r²SCAN run on TiNb4WC4 [P-1], Mg substituting for Ti, 1 in 4 finished: substitution energy E_sub = 2.78 eV
r2SCAN+rVV10 run on SrLi₂Na₂P₂ [R3̄m, #166], Zn-for-Li substitution (Zn_Li), 1/14 substitution finished: calculated largest energy gap near the Fermi level = 1.355 eV, calculated gap between the highest occupied and lowest unoccupied levels = 0.000 eV
r²SCAN run on NiPtCa₂N [P4/mmm, #123], neutral Ca vacancy (V_Ca), 30-atom simulation cell finished: D(E) averaged from about 0.4 eV below to about 0.4 eV above EF = 0.378 states/eV per atom
WC run on Y5SbBi4 [I4/m] finished: calculated VBM–CBM gap = 0.00 eV
SCAN run on NbTiBa₂O₆ [P4/mmm, #123], neutral interstitial O (Oᵢ), 30-atom host supercell, chemical potentials taken from the elemental phases (remark: doubtful: it includes the strain energy of another functional's geometry) finished: energy of formation = -0.71 eV
PET-OMat-S (machine-learned potential) run on ordered WS₁.₅Te₀.₅, Ta-for-W substitution (Ta_W) (next to 5 S and 1 Te) in a sheet, 1/12 substitution finished: substitution energy E_sub = -0.97 eV
HSE06+D3 run on ordered InSe₀.₅S₀.₅ [Pmn2₁, #31], freestanding sheet, 2L finished: calculated direct gap Eg,dir = 2.087 eV
r2SCAN+SOC run on (112̄0)-oriented Nb₂CN surface [P3m1, #156], 6.2-Å-thick slab finished: D(E) averaged from about 0.2 eV below to about 0.2 eV above EF = 0.492 states/eV per atom
r²SCAN run on CdAu₂MgBa [C2, #5] finished: D_calc = 8.709 g/cm3, mean nearest-neighbour distance = 2.913 angstrom, cell length a = 6.354 angstrom, b = 19.03 angstrom, c lattice constant = 7.066 angstrom, angle β between the conventional lattice vectors a and c = 116.6 degrees
HSE06 run on LaIrAl2 [R3m], Ni substituting for Ir, 1 in 16 finished: substitution energy E_sub = 1.31 eV
BEEF-vdW run on ReZrS₄ [C2/m, #12] finished: D(E) averaged from about 0.4 eV below to about 0.4 eV above EF = 0.434 states/eV per atom
r2SCAN+D4 run on K₃TeH [Pm3̄m, #221], Bi-for-Te substitution (Bi_Te), 1/8 substitution finished: calculated largest energy gap near the Fermi level = 2.561 eV, calculated gap between the highest occupied and lowest unoccupied levels = 0.000 eV
r²SCAN run on (110)-oriented Zn₄Ag₃Rh surface [P4/mmm, #123], 4.3-Å-thick slab finished: mean nearest-neighbour distance = 2.631 angstrom, vertical distance between the film's topmost and bottommost nuclei = 2.753 angstrom, shortest interatomic distance = 2.553 angstrom
r²SCAN run on (101̄0)-oriented Sn₆CuCo surface [R3̄, #148], 7.0-Å-thick slab finished: specific surface energy = 0.27 J m⁻²
r²SCAN run on (112̄0)-oriented BiAuPd₄Mg₂ surface [R3̄m, #166], 11.3-Å-thick slab finished: D(E) averaged from about 0.2 eV below to about 0.2 eV above EF = 0.432 states/eV per atom
r2SCAN-L run on (101)-oriented GaAuSe₂ surface [I4̄2m, #121], 15.4-Å-thick slab finished: electron affinity = 4.38 eV